Calculations on substrate-free 1L 2H-MoS₂ with one Zn adatom with r2SCAN+rVV10 (remark: not checked against measurements) yield a binding energy of the free neutral atom to the sheet (positive if bound) of 0.19 eV.
With rev-vdW-DF2, we obtain for an adatom of Al on free-standing monolayer SnS (puckered) (remark: not checked against measurements) a binding energy of the free neutral atom to the sheet (positive if bound) of 1.72 eV.
Calculations on a single Au atom adsorbed on a free-standing 2H-WSe₂ monolayer at +4% biaxial strain with HSE06 (remark: not checked against measurements) yield a binding energy of the free neutral atom to the sheet (positive if bound) of 0.44 eV.
Calculations on the adsorbed F atom on suspended monolayer SnSe with the puckered, black-phosphorus-like structure with r2SCAN+rVV10 (remark: not checked against measurements) yield a binding energy of the free neutral atom to the sheet (positive if bound) of 3.41 eV.
Calculations on Cr adatom on freestanding monolayer 1T-HfS₂ with rev-vdW-DF2 (remark: not checked against measurements) yield a binding energy of the free neutral atom to the sheet (positive if bound) of 2.67 eV.
Calculations on interstitial W inside the layer in free-standing monolayer WSi2N4 with rev-vdW-DF2 (remark: the same atoms are lower as another defect; not checked against measurements) yield a binding energy of the free neutral atom to the sheet (positive if bound) of -1.08 eV.
Calculations on substrate-free 1L 2H-MoTe₂ with one Zr adatom with rev-vdW-DF2 (remark: the same atoms are lower as another defect; not checked against measurements) yield a binding energy of the free neutral atom to the sheet (positive if bound) of 2.26 eV.
Calculations on Cu_i (intralayer) in free-standing monolayer 2H-MoSe₂ with HSE06 (remark: the same atoms are lower as another defect; not checked against measurements) yield a binding energy of the free neutral atom to the sheet (positive if bound) of -1.87 eV.
With r2SCAN+rVV10, we obtain for the adsorbed Ni atom on suspended monolayer GeS with the puckered, black-phosphorus-like structure (remark: the same atoms are lower as another defect; not checked against measurements) a binding energy of the free neutral atom to the sheet (positive if bound) of 3.46 eV.
Calculations on Ru_i (intralayer) in free-standing monolayer 2H-WS₂ with r2SCAN+rVV10 (remark: the same atoms are lower as another defect; not checked against measurements) yield a binding energy of the free neutral atom to the sheet (positive if bound) of 0.89 eV.